Calculated properties

When the (0001) surface of Rh3Al4 (R-3m) (20.2 Å film) is calculated with PBEsol, the E_surf is 1.64 J/m^2. When a sheet of CuAsF5 (C2/c) (2 layers) is calculated with rVV10 (remark: not the ground state), the ionization potential (IP) is 8.09 eV. We ran r2SCAN on the (001) surface plane of CaCs₄F₅ (I4/m) (4.5 Å thick film) and found that its E_surf is 0.21 J/m^2. When Co₃Zr₂Hf (P3̄m1) is calculated with PBEsol (remark: doubtful), the lattice parameter a is 4.424 angstrom, the c is 10.87 angstrom, the density ρ is 9.692 g/cc, the mean nearest-neighbor separation is 2.694 angstrom and the shortest interatomic distance d_min is 2.681 angstrom.